Ca$_3$Ni$_4$Si$_4$ in Immm, orthorhombic (gap: HSE06) was studied in Meep, on PBEsol, where its mask-induced best-focus difference between two pitches equals 6.7 nm and its photomask dense-line image contrast equals 96.3 %.

Within DFT-r2SCAN, GaNb3O9 in Pmc21 (element: Nb) is found to have a mean screening shift of the Nb 3d5/2 core level of 1.79 eV.

TlYTe$_4$ in P4/nbm, tetragonal was studied in DFT-HSE06, where its calculated direct band gap equals 1.62 eV and its bandgap calculated with spin–orbit coupling (SOC) equals 0.45 eV.

Within DFT-r2SCAN, BaZn(CO$_3$)F$_2$ in P6$_3$/m, hexagonal is found to have a shear modulus of 35 GPa and an E of 90 GPa.

Within DFT-r2SCAN, Mg$_3$MnRh$_4$ in Im$\bar{3}$m, cubic is found to have a shear modulus of 76 GPa and an E of 193 GPa.

CsSbO3 in Ima2 (no spin) was studied in r2SCAN+rVV10, where its mean atomic volume equals 15.7 A^3/atom.

Within DFT-r2SCAN, 3R-Ta$_2$CS$_2$ is found to have a majority-minus-minority spin polarisation of the current of 0.00 %, a minimum plasma frequency over all directions of 1.64 eV, a max. eigenvalue of the ω$_p$ tensor of 4.98 eV, an electron mean free path–resistivity product λρ_0 of 19.1 10⁻¹⁶ Ω m², a product of bulk resistivity and mean free path along the most favourable axis of 13.5 10⁻¹⁶ Ω m² and a highest ρλ among the transport axes of 117.0 10⁻¹⁶ Ω m².

Sr$_3$Mo$_2$O$_9$ in C2/c, monoclinic was studied in DFT-HSE06, where its total magnetic moment per atom equals 0.00 μB per atom.